Within ωB97X-D3(BJ), gaseous AlBr3(C2H4)⁺ (doublet, cation of: tribromo(ethylene)aluminium) is found to have a maximum Hirshfeld spin population on a single Br atom of 0.50 and a Hirshfeld spin population on the ethylene ligand of 0.00.

Within ωB97X-D3(BJ), gaseous AlBr3(SMe2)⁺ (doublet, cation of: tribromo(dimethyl sulfide)aluminium) is found to have a maximum Hirshfeld spin population on a single Br atom of 0.49 and a Hirshfeld spin population on the dimethyl sulfide ligand of 0.00.